Calculated properties

Compound; Space group; Case; Method; Remark; Result
ZnO (zinc monoxide); P63mc, hexagonal; glide on (0001) with slip vector 1/3[2-1-10], in the shuffle set; DFT (r2SCAN); not checked against measurements; "unstable stacking fault energy (relaxed only along the normal) 1148 mJ/m²; fraction of the slip at the energy's maximum (relaxed only along the normal) 0.5; greatest restoring stress (relaxed only along the normal) 11.91 GPa"
TiN (titanium(III) nitride); Fm-3m, cubic; glide on (111) with slip vector 1/2[1-10]; RPBE on r²SCAN geometries; not checked against measurements; unstable stacking fault energy (also relaxed sideways) 1441 mJ/m²